Calculated properties

NaAg₂PS₄ [I4̄2m, #121] by PBEsol -> ⟨ε∞⟩ 6.174, static refractive index n(0) averaged over directions 2.485
lithium selenate [P4₁22, #91] by SOGGA -> ⟨ε∞⟩ 3.650, static refractive index n(0) averaged over directions 1.911, signed birefringence (nε − nω) 0.088
silver metaborate [I4̄2d, #122] by LDA -> ⟨ε∞⟩ 4.884, static refractive index n(0) averaged over directions 2.210
K2LiGaP2 [Ibam] by PBEsol -> ⟨ε∞⟩ 6.722, static refractive index n(0) averaged over directions 2.593
Lu₂SbPO₈ [P4̄2m, #111] by PBEsol -> ⟨ε∞⟩ 4.261, static refractive index n(0) averaged over directions 2.064, signed birefringence (nε − nω) 0.022
Cd₅PbS₆ [C2/m, #12] by PBEsol (remark: doubtful) -> ⟨ε∞⟩ 11.58, static refractive index n(0) averaged over directions 3.403
GaAl₆N₇ [Imm2, #44] by PBEsol -> ⟨ε∞⟩ 4.781, static refractive index n(0) averaged over directions 2.187
AlGa2B3N6 [P31m] by PBEsol -> ⟨ε∞⟩ 5.292, static refractive index n(0) averaged over directions 2.300, signed birefringence (nε − nω) 0.057
Sc₄SbAs₃O₁₂ [R3m, #160] by PBEsol -> ⟨ε∞⟩ 4.255, static refractive index n(0) averaged over directions 2.063, signed birefringence (nε − nω) -0.134
Na₂LaSbS₄ [P2/m, #10] by PBEsol -> ⟨ε∞⟩ 7.216, static refractive index n(0) averaged over directions 2.686
Li2MgZrS4 [P2/m] by PBEsol (remark: doubtful) -> ⟨ε∞⟩ 7.439, static refractive index n(0) averaged over directions 2.728
NaGeF₂Br [P2₁/m, #11] by PBEsol -> ⟨ε∞⟩ 3.567, static refractive index n(0) averaged over directions 1.889
CsLiCuAgBr₄ [C2, #5] by EV93 -> ⟨ε∞⟩ 2.902, static refractive index n(0) averaged over directions 1.704
Cs₂LiSb [Cmcm, #63] by PBEsol (remark: doubtful) -> ⟨ε∞⟩ 6.669, static refractive index n(0) averaged over directions 2.582
ZnCd2In3P3Se3 [Cm] by PBEsol (remark: doubtful) -> ⟨ε∞⟩ 10.80, static refractive index n(0) averaged over directions 3.286
YInGa₂Al₂N₆ [C2, #5] by PBEsol -> ⟨ε∞⟩ 6.245, static refractive index n(0) averaged over directions 2.499
Al₂GeSe [I4̄2d, #122] by SOGGA (remark: doubtful) -> ⟨ε∞⟩ 11.15, static refractive index n(0) averaged over directions 3.340
SnSeO5 [C2/c] by PBEsol -> ⟨ε∞⟩ 3.625, static refractive index n(0) averaged over directions 1.904
ordered Mg₀.₅Zn₀.₅O [P6̄m2, #187] by PBEsol -> ⟨ε∞⟩ 3.925, static refractive index n(0) averaged over directions 1.981
K₂MgZrSe₂S₂ [P2/m, #10] by PBEsol (remark: doubtful) -> ⟨ε∞⟩ 6.371, static refractive index n(0) averaged over directions 2.524
Mg2SnGe2O8 [C2/m] by AK13 -> ⟨ε∞⟩ 3.100, static refractive index n(0) averaged over directions 1.761
Sc₂AsPO₈ [Amm2, #38] by PBEsol -> ⟨ε∞⟩ 3.642, static refractive index n(0) averaged over directions 1.909
ordered In₀.₅Ga₀.₅P [Cm, #8] by PBEsol (remark: doubtful) -> ⟨ε∞⟩ 11.19, static refractive index n(0) averaged over directions 3.345
LuGaO₃ [R3̄c, #167] by r2SCAN+D3(BJ)-ATM -> ⟨ε∞⟩ 4.247, static refractive index n(0) averaged over directions 2.061, signed birefringence (nε − nω) -0.069